Simulation summary

Electrons in stannite Cu2CdSnSe4 [I-42m] was studied in r²SCAN + SOC (remark: The undoped crystal's own electrons and holes change the coefficient by 10 μV/K or more up to 10¹⁸ per cm³ at 300 K, up to 10¹⁹ at 600 K and up to 10¹⁹ at 900 K, and the second set's often at heavier doping and lower temperature too. Those values hang on the gap, and on giving electrons and holes the same relaxation time. r2SCAN can close a real gap), where its Seebeck coefficient at 900 K (doping 1e+18 per cm³) equals -51 μV/K, its Seebeck coefficient at 900 K (doping 1e+19 per cm³) equals -75 μV/K and its Seebeck coefficient at 900 K (doping 1e+20 per cm³) equals -113 μV/K.
Electrons as charge carriers in monoclinic tungsten trioxide [P2_1/c] was studied in r²SCAN + SOC, where its Seebeck coefficient at 900 K (doping 1e+18 per cm³) equals -697 μV/K, its Seebeck coefficient at 900 K (doping 1e+19 per cm³) equals -499 μV/K, its Seebeck coefficient at 900 K (doping 1e+20 per cm³) equals -302 μV/K and its Seebeck coefficient at 900 K (doping 1e+21 per cm³) equals -126 μV/K.
Within HSE06 + SOC, electrons as charge carriers in cubic Hg3BeTe4 [P-43m] is found to have a Seebeck coefficient at 900 K (doping 1e+18 per cm³) of -287 μV/K and a Seebeck coefficient at 900 K (doping 1e+19 per cm³) of -144 μV/K.
Within HSE06 + SOC, electrons as charge carriers in triclinic CsLiN2H4S2O6 [P-1] is found to have a Seebeck coefficient at 900 K (doping 1e+18 per cm³) of -554 μV/K, a Seebeck coefficient at 900 K (doping 1e+19 per cm³) of -357 μV/K and a Seebeck coefficient at 900 K (doping 1e+20 per cm³) of -172 μV/K.
Within r²SCAN + SOC, electrons as charge carriers in hexagonal LiSmGe [P-62m] (remark: The undoped crystal's own electrons and holes change the coefficient by 10 μV/K or more up to 10¹⁹ per cm³ at 300 K, up to 10²⁰ at 600 K and up to 10²⁰ at 900 K, and the second set's often at heavier doping and lower temperature too. Those values hang on the overlap, and on giving electrons and holes the same relaxation time. r2SCAN can close a real gap. In the DFT code and without spin-orbit coupling, HSE06 gives these bands no gap) is found to have a Seebeck coefficient at 900 K (doping 1e+18 per cm³) of -33 μV/K, a Seebeck coefficient at 900 K (doping 1e+19 per cm³) of -37 μV/K, a Seebeck coefficient at 900 K (doping 1e+20 per cm³) of -60 μV/K and a Seebeck coefficient at 900 K (doping 1e+21 per cm³) of -38 μV/K.
Electrons in BiScS3 [P21/m] was studied in HSE06 + SOC, where its Seebeck coefficient at 900 K (doping 1e+18 per cm³) equals -638 μV/K, its Seebeck coefficient at 900 K (doping 1e+19 per cm³) equals -441 μV/K, its Seebeck coefficient at 900 K (doping 1e+20 per cm³) equals -244 μV/K and its Seebeck coefficient at 900 K (doping 1e+21 per cm³) equals -56 μV/K.
Within r²SCAN + SOC, electrons as charge carriers in rhombohedral LiYS2 [R-3m] is found to have a Seebeck coefficient at 900 K (doping 1e+18 per cm³) of -666 μV/K, a Seebeck coefficient at 900 K (doping 1e+19 per cm³) of -468 μV/K, a Seebeck coefficient at 900 K (doping 1e+20 per cm³) of -274 μV/K and a Seebeck coefficient at 900 K (doping 1e+21 per cm³) of -108 μV/K.
Within r²SCAN + SOC, p-type conduction in rhombohedral potassium hexafluorobromate [R-3m] is found to have a Seebeck coefficient at 900 K (doping 1e+18 per cm³) of 820 μV/K, a Seebeck coefficient at 900 K (doping 1e+19 per cm³) of 622 μV/K, a Seebeck coefficient at 900 K (doping 1e+20 per cm³) of 423 μV/K and a Seebeck coefficient at 900 K (doping 1e+21 per cm³) of 225 μV/K.
Within r²SCAN + SOC, p-type conduction in monoclinic Ag2InGaTe2Se2 [C2] (remark: The undoped crystal's own electrons and holes change the coefficient by 10 μV/K or more up to 10¹⁸ per cm³ at 600 K and up to 10¹⁹ at 900 K, and the second set's often at heavier doping and lower temperature too. Those values, of which some even have their sign reversed, hang on the gap, and on giving electrons and holes the same relaxation time. r2SCAN usually makes a gap too narrow. HSE06 gives these bands a gap of 0.99 eV) is found to have a Seebeck coefficient at 900 K (doping 1e+18 per cm³) of -70 μV/K, a Seebeck coefficient at 900 K (doping 1e+19 per cm³) of 428 μV/K, a Seebeck coefficient at 900 K (doping 1e+20 per cm³) of 275 μV/K and a Seebeck coefficient at 900 K (doping 1e+21 per cm³) of 119 μV/K.
Within HSE06 + SOC, electrons as charge carriers in monoclinic vanadium pentoxide [Cc] is found to have a Seebeck coefficient at 900 K (doping 1e+18 per cm³) of -702 μV/K, a Seebeck coefficient at 900 K (doping 1e+19 per cm³) of -504 μV/K, a Seebeck coefficient at 900 K (doping 1e+20 per cm³) of -308 μV/K and a Seebeck coefficient at 900 K (doping 1e+21 per cm³) of -129 μV/K.
Within HSE06 + SOC, holes in Ba3Sr2Si2N6 [C2/c] is found to have a Seebeck coefficient at 900 K (doping 1e+18 per cm³) of 746 μV/K, a Seebeck coefficient at 900 K (doping 1e+19 per cm³) of 547 μV/K, a Seebeck coefficient at 900 K (doping 1e+20 per cm³) of 350 μV/K and a Seebeck coefficient at 900 K (doping 1e+21 per cm³) of 158 μV/K.
Within HSE06 + SOC, electrons as charge carriers in tetragonal sodium tetrafluoroaurate [I4/mcm] is found to have a Seebeck coefficient at 900 K (doping 1e+18 per cm³) of -837 μV/K, a Seebeck coefficient at 900 K (doping 1e+19 per cm³) of -638 μV/K, a Seebeck coefficient at 900 K (doping 1e+20 per cm³) of -440 μV/K and a Seebeck coefficient at 900 K (doping 1e+21 per cm³) of -241 μV/K.
Within r²SCAN + SOC, electrons as charge carriers in rhombohedral Zr2Al4C5 [R-3m] (remark: The undoped crystal's own electrons and holes change the coefficient by 10 μV/K or more up to 10²¹ per cm³ at 300 K, up to 10²¹ at 600 K and up to 10²¹ at 900 K, and the second set's often at heavier doping and lower temperature too. Those values hang on the overlap, and on giving electrons and holes the same relaxation time. r2SCAN can close a real gap. HSE06 gives these bands no gap) is found to have a Seebeck coefficient at 900 K (doping 1e+18 per cm³) of -7 μV/K, a Seebeck coefficient at 900 K (doping 1e+19 per cm³) of -7 μV/K, a Seebeck coefficient at 900 K (doping 1e+20 per cm³) of -7 μV/K and a Seebeck coefficient at 900 K (doping 1e+21 per cm³) of -11 μV/K.
Within r²SCAN + SOC, electrons as charge carriers in tetragonal Mg2Rh5GaB2 [P4/mbm] (remark: The undoped crystal's own electrons and holes change the coefficient by 10 μV/K or more up to 10²¹ per cm³ at 300 K, up to 10²¹ at 600 K and up to 10²¹ at 900 K, and the second set's often at heavier doping and lower temperature too. Those values, of which some even have their sign reversed, hang on the overlap, and on giving electrons and holes the same relaxation time. r2SCAN can close a real gap) is found to have a Seebeck coefficient at 900 K (doping 1e+18 per cm³) of 25 μV/K, a Seebeck coefficient at 900 K (doping 1e+19 per cm³) of 25 μV/K, a Seebeck coefficient at 900 K (doping 1e+20 per cm³) of 26 μV/K and a Seebeck coefficient at 900 K (doping 1e+21 per cm³) of 28 μV/K.
Holes in InAl3Sb4 [P-43m] was studied in HSE06 + SOC, where its Seebeck coefficient at 900 K (doping 1e+18 per cm³) equals 592 μV/K, its Seebeck coefficient at 900 K (doping 1e+19 per cm³) equals 396 μV/K, its Seebeck coefficient at 900 K (doping 1e+20 per cm³) equals 210 μV/K and its Seebeck coefficient at 900 K (doping 1e+21 per cm³) equals 83 μV/K.
P-type conduction in 3R-Lu2CCl2 was studied in r²SCAN + SOC (remark: The undoped crystal's own electrons and holes change the coefficient by 10 μV/K or more up to 10¹⁹ per cm³ at 900 K, and the second set's often at heavier doping and lower temperature too. Those values hang on the gap, and on giving electrons and holes the same relaxation time. r2SCAN usually makes a gap too narrow. HSE06 gives these bands a gap of 1.68 eV), where its Seebeck coefficient at 900 K (doping 1e+18 per cm³) equals 226 μV/K, its Seebeck coefficient at 900 K (doping 1e+19 per cm³) equals 638 μV/K, its Seebeck coefficient at 900 K (doping 1e+20 per cm³) equals 452 μV/K and its Seebeck coefficient at 900 K (doping 1e+21 per cm³) equals 254 μV/K.